Computed values

Crystal  Space group  System  Theory  Remark  Result
CuInSn  I4mm  -  rev-vdW-DF2  doubtful  mean Fermi velocity 10.08 10⁵ m/s
Mn2Ir5GeP2  Pbam  -  DFT (PBE)  -  calculated gap between filled and empty bands at the mesh's k-points, which can be wider than the band gap (0 if under 0.1 eV) 0.00 eV
PtPdSi  F-43m  -  PET-MAD-S 1.6 (machine-learned potential)  -  volume 15.3 Å³/atom
Y2GaSn2As  Amm2  uniaxially strained by -0.8% along [100]  DFT (PBE)  -  volume 24.1 Å³/atom
CaZnO2  R-3m  -  DFT (PBEsol)  -  volume 11.4 Å³/atom
ordered Hf0.5Zr0.5N  P4/mmm  -  MACE-MPA-0 (machine-learned potential)  -  shear modulus (Hill average) 124.4 GPa; Young's modulus (Hill average) 322.9 GPa; elastic constant C11 418.9 GPa; elastic constant C12 224.9 GPa; elastic constant C13 151.0 GPa; elastic constant C33 507.8 GPa
Si2GeN4  P21/m  uniaxially strained by -1% along [010]  PET-OMAD-S+D3(BJ) (machine-learned potential)  -  lowest optical phonon at the zone centre (negative if imaginary) 129.3 cm⁻¹
HfSn3O8  P-4m2  -  DFT (PBE)  -  calculated smallest direct gap 1.221 eV